DFT results

HSE06 gives ordered In0.6Al0.4P in C2 a formation enthalpy of -0.48 eV per atom.

r2SCAN gives a sheet of Zr3NbS8 in R-3m (1 layer) (remark: doubtful: it includes the strain energy of another functional's geometry) a formation enthalpy of -1.61 eV per atom.

r2SCAN+rVV10 gives Sc2ZrAl6 in P6/mmm a formation enthalpy of -0.52 eV per atom.

LDA gives Cr12Ga2Sn in I4/m (remark: doubtful: it includes the strain energy of another functional's geometry) a formation enthalpy of 0.07 eV per atom.

PET-MAD-S 1.6 (machine-learned potential) predicts that KCNSe in P2_1/c has a formation enthalpy of -0.46 eV per atom.

MACE-MPA-0 (machine-learned potential) predicts that TiAlV2C4 in C2/m has a formation enthalpy of -0.33 eV per atom.

HSE06 gives IrGe4 in Ccce (remark: doubtful: it includes the strain energy of another functional's geometry) a formation enthalpy of -0.11 eV per atom.

LAK gives α-PbO2-type GeO2 (remark: doubtful: it includes the strain energy of another functional's geometry) a formation enthalpy of -1.88 eV per atom. When GeO2 (phase not stated) is measured, the formation enthalpy is -131.7 kcal/mol (298 K).

r2SCAN+SOC gives Hf5TiN5 in C2/m (remark: doubtful: it includes the strain energy of another functional's geometry) a formation enthalpy of -1.72 eV per atom.

SOGGA predicts that UFe2Si2 in I4/mmm has a formation enthalpy of -0.60 eV per atom.

SevenNet-l3i5+D3(BJ) (machine-learned potential) predicts that PbMn2I6 in C2/m has a formation enthalpy of -0.82 eV per atom.

PBEsol gives Mg3Zn2Sn in P4/mmm a formation enthalpy of -0.08 eV per atom.

r2SCAN+D3(BJ) predicts that SiGeS4 in I41/a has a formation enthalpy of -0.61 eV per atom.

LDA gives ullmannite-type IrBiSe (remark: doubtful: it includes the strain energy of another functional's geometry) a formation enthalpy of -0.29 eV per atom.

rev-vdW-DF2 predicts that Ni3Cu4 in R3m (remark: doubtful: it includes the strain energy of another functional's geometry) has a formation enthalpy of 0.01 eV per atom.

WC predicts that Ba2HgP2 in Cmc2_1 (remark: doubtful: it includes the strain energy of another functional's geometry) has a formation enthalpy of -0.87 eV per atom.